First-principles data

LDA gives orthorhombic HgCdSSe in Pmm2 (in the HgZnSSe lattice) a computed energy band gap of 0.0 eV.

r²SCAN+rVV10 gives hexagonal tungsten silicide in P6222 (+2% biaxial (11-20) strain at constant perpendicular cell length) a computed energy band gap of 0.2 eV. As measured, WSi2 (hexagonal, P6222) has a band gap of 0.4 eV (film, resistivity vs temperature).

B3LYP gives hexagonal GaBNP in P-6m2 (in the AlBNP lattice) a computed energy band gap of 0.9 eV.

RPBE predicts that tetragonal Ba2Zr6BCl17 in I4/m (pressure: 1 GPa) has a computed energy band gap of 1.1 eV.